Compound, System, Functional, Remark, Hopping distance for the barrier crossing [Å], Maximum net displacement of a glass atom in the jump over the barrier [Å], "Barrier height of that single hop above the higher of its two minima, at coarser numerical settings [eV]", "Hopping barrier for that one jump from its deeper minimum, using coarser settings [eV]"
amorphous SiOCN with 11% H (modelled as Si40O40N18C10H14), "one CO2 molecule, at one cell's bottleneck, in a ring of 8 Si, 1 C, 1 N and 6 O atoms, centred 1.93 Å from the nearest atom of the undisturbed glass, closest contact O to O 2.40 Å", r2SCAN+rVV10, "the glass is a bond-switching model; for the intact gas, which may also react with the glass", 4.2, 1.3, 0.24, 2.15
a-Si4O5N2, "one CO2 molecule, at the bottleneck of a single glass model, ring made of 7 Si, 3 N and 4 O, centered 2.2 Å from the nearest atom of the undeformed glass, closest gas–glass pair O–O at 2.42 Å", r2SCAN+rVV10, "a learned potential made the glass; for the intact gas, which may also react with the glass", 7.3, 0.2, 1.81, 2.96
a-SiO2 with a low mass density, "one NH3 molecule, bottleneck of one cell, ring = 9 Si + 9 O, d(bottleneck center–nearest atom) = 2.58 Å in the unperturbed host, guest–host d_min = 2.24 Å for H···O", r2SCAN+rVV10, the glass is a bond-switching model, 3.6, 0.3, 0.19, 0.52
a-HfSiO4, "one Ne atom, bottleneck geometry for a single cell: centre to nearest atom of the empty glass 1.46 Å, ring composition 3 Hf, 4 Si and 7 O, shortest guest–glass separation Ne···O 2.32 Å", r2SCAN+rVV10, "a learned potential made the glass; the top is approximate, as no saddle converged", 4.6, 0.2, 1.10, 1.37
hydrogenated amorphous carbon with 36 atomic percent hydrogen (simulated as C96H54), "one CO2 molecule, at the bottleneck of one simulation cell, centered 1.79 Å from the nearest atom of the unperturbed glass, shortest guest–host contact O···H 1.90 Å", r2SCAN+rVV10, "the glass is a bond-switching model; for the intact gas, which may also react with the glass", 2.2, 0.6, 0.33, 0.63
OSG (SiCOH) with a Si-CH2-Si to Si-O-Si ratio of 1:3 (Si32C16O48H32 cell), "one NH3 molecule, single-cell bottleneck, center-to-nearest-atom distance 1.92 Å in the pristine glass, closest gas–glass approach 1.93 Å between H and H", r2SCAN+rVV10, "the glass is a bond-switching model; a lower path may be missing; the top is approximate, as no saddle converged", 2.3, 1.7, 0.09, 0.66
amorphous organosilicate dielectric (SiCOH) averaging 0.67 methyl groups per silicon atom (simulated as Si27C18O45H54), "one Ar atom, at the bottleneck of one simulation cell, centered 1.14 Å from the nearest atom of the unperturbed glass, shortest guest–host contact Ar···H 2.66 Å", r2SCAN+rVV10, the glass is a bond-switching model, 6.5, 2.3, 0.61, 0.71
a-SiN:H with 20 at.% H (Si44N62H26 model), "one H2O molecule, single-cell bottleneck, center-to-nearest-atom distance 0.62 Å in the pristine glass, closest gas–glass approach 1.40 Å between H and H", r2SCAN+rVV10, "the glass is a bond-switching model; for the intact gas, which may also react with the glass", 2.8, 1.8, 0.10, 2.33